- Mo at the coincidence interface of Rh(111) with N-terminated WC-type TaN(0001), one solute atom per 1.00 nm², matched at 16:13 surface cells, rotated by 13.9°, TaN strained by 1.5% and 1.5%: DFT-r2SCAN (remark: not checked against measurements; an idealized interface, with no sites tried inside the TaN; the host has moments that may be an artifact; the fracture surfaces are metastable) free-surface segregation energy, solute on the TaN fracture surface, referenced to a substitutional site in bulk rhodium (negative if bound) 0.18 eV